DFT results

| Formula | Case | Functional | Remark | Spacing between cation layers 1 and 2 (counted from the surface, mean of both faces) [Å] | Spacing between cation layers 2 and 3 (counted from the surface, mean of both faces) [Å] | Spacing between cation layers 3 and 4 (counted from the surface, mean of both faces) [Å] | Spacing between cation layers 4 and 5 (counted from the surface, mean of both faces) [Å] |
|---|---|---|---|---|---|---|---|
| T-phase (P42/nmc) HfO2 (100) film with 8 layers of metal ions and vacuum on both sides | indexed on a 3.6 × 3.6 × 5.2 Å cell, with 1 × (O replaced by 2 F) on each face per 37 Å² cell | r2SCAN+rVV10 | not checked against measurements; it may have no barrier to the lower form; only metastable | 1.475 | 1.999 | 1.667 | 1.887 |